Calculated properties

r²SCAN predicts that layered hexagonal (held flat) Al0.75Sc0.25N with O on 6.25% of the anion sites and compensating vacancies on 2.08% of the cation sites (stress-free, one quasi-random Al35Sc12N45O3 cell) (remark: the same calculation in HSE06 missed its lab check) has a computed band gap E_g (counting any defect levels) of 2.5 eV. HSE gives C replacing N (C(N)) in beta-silicon nitride (at the N site with 3 Si neighbors (average distance 1.73 Å), spin moment 0 μB in the +1 charge state and 1 μB in the 0 charge state) (remark: one vibration describes it poorly; such values missed their lab check) a Huang–Rhys factor for lattice relaxation after the charge-state change 0 → +1, evaluated in charge state +1 of 16, a 1D effective phonon energy ħΩ, charge +1, +1/0 CCD of 72 meV, a Huang–Rhys factor for lattice relaxation after the charge-state change +1 → 0, evaluated in charge state 0 of 76, a 1D effective phonon energy ħΩ, charge 0, +1/0 CCD of 44 meV and a spectral width of the emission at T = 0 K (e⁻ capture, initial q = +1) of 0.77 eV. rev-vdW-DF2 on r2SCAN+rVV10 geometries predicts that the reaction Si-C + NH3 → Si-NH2 + H-C of one molecule with one Si-C bond in a-SiCN:H with 21 at.% H (modeled as Si46N32C26H28) (at one 1.92 Å bond picked for a low transition state, with the attacked Si bonded to 1 H, 1 N and 2 C, and the leaving C to 1 H and 3 Si at angles of 97°, 112° and 133° to the bond) (remark: barely checked against measurements; the glass is a bond-switching model; this glass's gap and easiest reactions may be those of defects; probably about 0.2 eV too low, to judge by coupled cluster on molecules) has an energy of the transition state with respect to the separated reactants (free molecule and glass) of 0.69 eV and an activation energy relative to the molecule's lowest-energy state next to the bond of 1.11 eV. r2SCAN molecular dynamics gives one impact of a neutral 25 eV F atom on clean Ru(0001) surface (perpendicular incidence, nominal impact point 0.1 Å from the topmost Ru, incidence axis 0.10 Å from Ru in the top layer and 1.48 Å from Ru 2.0 Å below that layer, T_s = 0 K) (remark: not checked against measurements; one trajectory, not a mean) a kinetic energy of the reflected fluorine atom of 11.21 eV, a F energy retention on reflection of 44.9 %, a θ_f (scattered F, from normal) of 14 degrees and a lab-frame scattering angle of reflected F w.r.t. its incident direction of 166 degrees.